Formula  Symmetry  Method  Remark  Formation energy per atom [eV per atom]
YZnIn$_{2}$  P4/nmm  PET-OMAD-S (machine-learned potential)  -  -0.36
CaGeP2O8  C2/c  r2SCAN meta-GGA  doubtful: it includes the strain energy of another functional's geometry  -2.57
Hg$_{2}$ZnS$_{2}$Se  I4mm  DFT (PBEsol)  -  -0.17
Ag$_{2}$Sb$_{2}$MnTe$_{6}$  C2/m  r2SCAN meta-GGA  -  -0.17
KClF$_{6}$  R$\bar{3}$m  PET-MAD-S 1.6 (machine-learned potential)  -  -1.27
CrTe$_{5}$  Cmmm  SevenNet-0 (machine-learned potential)  -  -0.09
Ba$_{2}$Cu$_{2}$Te$_{2}$Se  C2/m  PET-OMat-S (machine-learned potential)  -  -1.03
NiPtAl$_{2}$  P4/mmm  vdW-DF  -  -0.77
CdSbP  C2  PET-OMat-S (machine-learned potential)  -  -0.01
HfTa2TiO8  P2/m  vdW-DF2  doubtful: it includes the strain energy of another functional's geometry  -3.30
C$_{3}$S$_{8}$  P$\bar{1}$  r2SCAN+rVV10  -  0.12
Sn$_{5}$SiGe$_{6}$  P3m1  DFT (PBEsol)  -  0.06
Ca3Nb2O8  R-3m  DFT (PBEsol)  -  -2.94
Y2Co5P2  P4/mmm  HSE06 hybrid DFT  doubtful: it includes the strain energy of another functional's geometry  -0.46
HfZrAg  I4mm  RPA@PBEsol  doubtful: it includes the strain energy of another functional's geometry  -0.12
Ba$_{2}$ZnWO$_{6}$  R$\bar{3}$m  r2SCAN meta-GGA  -  -2.70